First-principles data

[r2SCAN+D4] GaAlPSb [P-4m2], neutral Al antisite on the Ga site, 32-atom simulation cell: computed largest spacing between adjacent energy levels near the Fermi level = 0.783 eV, computed gap between the highest occupied and lowest unoccupied levels = 0.783 eV